{"compound": "AlSb", "space_group": "F-43m, no. 216", "system": "Zn_i at the 30° Sb-core Shockley partial, Burgers vector 1/6⟨112⟩, line along ⟨110⟩, glide plane (111), core structure: glide set, with its core atoms paired along the line, one defect per 17.5 Å of line", "method": "DFT (r2SCAN)", "distance from Zn to its nearest atom (in the bulk, charge 0) [Å]": 2.69, "Löwdin charge of Zn (in the bulk, charge 0) [e]": 0.83, "relaxation volume (in the bulk, charge 0) [Å³]": 11.1}